Computed values

Q: What does r2SCAN give for NaLaO2 [R-3m]?
A: The volume is 16.0 Å³ per atom.